{"compound": "VW3S5Se3", "space_group": "Pm, No. 6", "system": "point defect W_Se^0 (site 3 of 3), 24-atom host supercell, chemical potentials taken from the elemental phases", "method": "rev-vdW-DF2", "remark": "doubtful: it includes the strain energy of another functional's geometry", "formation enthalpy [eV]": 4.13}
{"compound": "PdCu4 intermetallic", "space_group": "C2/m, No. 12", "system": "point defect B_i^0, 30-atom supercell, Pd-rich conditions", "method": "PBEsol", "formation enthalpy [eV]": 1.25}
{"compound": "tin zirconium molybdenum sulfide SnZr2MoS8", "space_group": "C2/m, No. 12", "system": "point defect Zr_i^0, 24-atom host supercell, chemical potentials taken from the elemental phases", "method": "r2SCAN", "formation enthalpy [eV]": -3.51}
{"compound": "Zr3Rh2PdAl3 intermetallic", "space_group": "P31m, No. 157", "system": "point defect Pt_Rh, on 1 of 6 sublattice sites", "method": "r2SCAN+SOC", "DOS within ~0.4 eV of E_F [states/eV per atom]": 0.434}